Computed values

When the (100) surface of LiZnPS4 [I-4] (8.6 Å film) is calculated with PBEsol, the electron affinity is 3.6 eV.